Formula	Symmetry	Theory	Average distance from Na to its 4 nearest neighbors [Å]
Na₅LiS₃	Imm2, #44	GGA-PBEsol	2.786